DFT results

monoclinic Ga3 In1 O6 (space group Cm), -2% axial strain in the [001] direction | PET-OMat-S (machine-learned potential) | energy relative to the unstrained structure: 1.483 meV/atom | uniaxial stress (tension positive): -1.895 GPa
cubic perovskite RbZnF₃ | GW (G0W0@PBE) | theoretical band gap Eg: 7.15 eV
orthorhombic Au1 Ti1 (space group Pmma), external pressure of 9 GPa | WC | net magnetic moment μ: 0.20 Bohr magnetons per atom
monoclinic Si4 Ta3 Zr1 (space group Pm) | PET-MAD-S 1.6 (machine-learned potential) | Hill-averaged shear modulus GH: 108.8 GPa | VRH-averaged elastic modulus E: 273.2 GPa | Poisson's ratio (Voigt–Reuss–Hill average): 0.256 | longitudinal wave velocity of the polycrystalline aggregate: 5.771 km s⁻¹ | isotropic aggregate VS: 3.307 km s⁻¹ | elastic Debye temperature θD: 438.0 K
monoclinic Mg1 Mn1 Te2 (space group Cm), +2.25% axial strain along [001] at fixed cross-section | PBEsol | net magnetic moment μ: 0.00 Bohr magnetons per atom
hexagonal Mo1 S4 W1 (space group P6̄m2), -1.5% (0001) biaxial strain | PBE+D3(BJ) | mean atomic volume: 16.9 Å^3/atom
Ga2AlN3 (space group P3m1), P3m1 order with 17% unlike pairs | PBE+D3(BJ) (remark: doubtful: it includes the strain energy of another functional's geometry) | E_form: -0.86 eV atom⁻¹
Mo2 Se1 Te3, ultrathin sheet, uniaxially strained by +1% along a shortest lattice vector, transverse dimensions unchanged | PBE | average nearest-neighbor distance ⟨dNN⟩: 2.640 Å | thickness t measured between outermost atomic centres: 3.675 Å | shortest center-to-vertex distance in the Te coordination polyhedron: 2.721 Å | maximum first-shell bond length around tellurium: 2.735 Å
AlN (space group Fm-3m), +0.8% biaxial strain in the (111) plane | PET-MAD-S 1.6 (machine-learned potential) | energy relative to the unstrained structure: 1.966 meV/atom | average in-plane normal stress (+ tensile, − compressive): 4.842 GPa
BaCaHf2O6 (space group P4/mmm) | LDA | E_form: -3.63 eV atom⁻¹
antiperovskite Co₃ZnN, FM ordering | PBE | E_form: -0.10 eV atom⁻¹
trigonal Se1 Te1 Zn2 (space group P3m1) | PBEsol | softest optical mode frequency at q = 0 (negative if unstable): 39.87 1/cm